| crystal | system | theory | remark | result |
|---|---|---|---|---|
| the reaction Ti(N(CH3)2)2Cl2* → Ti(N(CH3)2)Cl2* + N(CH3)2* on Si-terminated C54-TiSi2(111) precovered with 17.6 Si per nm² | 1.36 nm² cell | harmonic transition-state theory on RPBE//rev-vdW-DF2 | the layer has a lower arrangement that the search missed; the saddle has no imaginary mode on a rigid slab; counts from the reactant's rearranged layer; the search may have missed a lower arrangement of the layer; DFT didn't follow the whole path | log10 of the reaction probability per collision from the gas (300 °C) -13.7 |
| the reaction Ru(EtCp)(dmpd)* → Ru(EtCp)* + dmpd* on Ru(0001) precovered with 7.5 O per nm² | 1.59 nm² cell, dmpd: 2,4-dimethylpentadienyl | harmonic transition-state theory on RPBE//rev-vdW-DF2 | the path may rise further; only an estimate, as no saddle converged; may be too fast, as any rise to the separated fragments isn't counted | log10 of the reaction probability per collision from the gas (300 °C, if the layer doesn't block it) -26.6 |
| reaction MoH2Cp2* → MoH2(Cp)* + (Cp)* on Mo(110) precovered with 1.1 (Cp) per nm² | 1.75 nm² cell | harmonic transition-state theory on r²SCAN+rVV10//rev-vdW-DF2 | the same calculation in rev-vdW-DF2 missed its lab check on clean surfaces' barriers; the barrier may be far too high, as the path may not begin at the reactant's lowest pose; may be too fast, as any rise to the separated fragments isn't counted | log10 of the reaction probability per collision from the gas (300 °C, if the layer doesn't block it) 0.0 |
| the reaction O2* → 2 O* on Ir(111) precovered with 1.9 acac per nm² | 1.61 nm² cell, acac: acetylacetonate | harmonic transition-state theory on r²SCAN+rVV10//rev-vdW-DF2 | the same calculation in rev-vdW-DF2 missed its lab check on clean surfaces' barriers; the barrier may be too high, as the path starts above the reactants' lowest state; any barrier to entering the layer is left out | log10 of the reaction probability per collision from the gas (300 °C, if the layer doesn't block it) 0.0 |
| *AlH2F → *AlH2 + *F on the Al/Ir-terminated IrAl(110) facet | - | harmonic transition-state theory on optB88-vdW//rev-vdW-DF2 | the same calculation in rev-vdW-DF2 missed its lab check on barriers; the saddle has no imaginary mode on a rigid slab | log10 of the reaction probability per collision from the gas (300 °C) 0.0 |
| the reaction AlH2(acac)* → AlH(acac)* + H* on Al-terminated θ-CuAl2(001) | acac: acetylacetonate | harmonic transition-state theory on RPBE//rev-vdW-DF2 | - | log10 of the reaction probability per collision from the gas (300 °C) -6.2 |
| reaction Rh(C2H4)2(Cp)* → Rh(cyclo[CCHCHCHCH])(C2H4)2* + H* on Rh(211) precovered with 15.7 H per nm² | 1.78 nm² cell | harmonic transition-state theory on r²SCAN+rVV10//rev-vdW-DF2 | the same calculation in rev-vdW-DF2 missed its lab check on clean surfaces' barriers; any barrier to entering the layer is left out; the slab's lower magnetic state isn't used; may be too fast, as any rise to the separated fragments isn't counted | log10 of the reaction probability per collision from the gas (300 °C, if the layer doesn't block it) 0.0 |
| reaction H2* → 2 H* on Si-terminated tetragonal MoSi2(112) precovered with 16.9 F per nm² | 1.24 nm² cell | harmonic transition-state theory on rev-vdW-DF2 | this method missed its lab check on clean surfaces' barriers; the barrier may be too high, as the path starts above the reactants' lowest state; the surface itself rearranges; the layer rearranges into a higher form than its reference, and a lower one may exist; may include a further rebuilding of the surface; the saddle is mainly another motion than the bond's breaking | log10 of the reaction probability per collision from the gas (300 °C, if the layer doesn't block it) -12.5 |
| reaction Ni(CH2CHCH2)(Cp)* → Ni(CH2CHCH2)* + (Cp)* on Al/Ni-terminated NiAl(110) precovered with 2.1 CH2CHCH2 per nm² | 0.94 nm² cell | harmonic transition-state theory on RPBE//rev-vdW-DF2 | a lower path may have been missed; DFT didn't follow the whole path; may be too fast, as any rise to the separated fragments isn't counted | log10 of the reaction probability per collision from the gas (300 °C, if the layer doesn't block it) -20.2 |